First-principles data

germanium dioxide in C2/m (uniaxial strain ∥ [001]: +0.5%) was studied in PBEsol, where its elastic strain energy equals 0.039 meV/atom and its σ_uniaxial (tensile > 0) equals 0.118 GPa.
Within GW (G0W0@PBEsol), TiGe in Cmmm is found to have a computed band-gap energy of 0.00 eV.
Al4P2AsSb in P3m1 was studied in HSE06, where its computed band-gap energy equals 1.02 eV.
Within GW (G0W0@PBEsol), CsCl-type RuGa (under biaxial strain of -1.5% in the (001) plane) is found to have an electronic density of states near the Fermi level (within about 0.2 eV) of 0.830 states/eV per atom and a ⟨vF⟩ of 5.290 10⁵ m/s.
KTlI2 in R-3m was studied in PBEsol, where its volume equals 42.2 Å³ per atom.
TaRh2B4 in Immm was studied in HSE12, where its computed band-gap energy equals 0.00 eV.
Hf3Pd4Si4 in Immm was studied in MACE-MPA-0 (machine-learned potential), where its E_form equals -0.83 eV atom⁻¹.
Within optB88-vdW, TiIrCuIn in F-43m is found to have a volume of 16.0 Å³ per atom.
ZrMn6GaSn5 in P-6m2 was studied in HSE06, where its net magnetic moment μ equals 1.77 μB per atom.
Within HSE06, chromium titanium aluminum carbide in P63/mmc ([11-20], [0001] shear strain component = +1.12%) is found to have a net magnetic moment μ of 0.73 μB per atom.
Within PBEsol, W2IrPtNi2 in P4mm (on the lattice of W2CoPtNi2) is found to have a computed band-gap energy of 0.00 eV.
Within PBEsol, BeCd5S4Te2 in P3m1 is found to have an E_form of -0.54 eV atom⁻¹.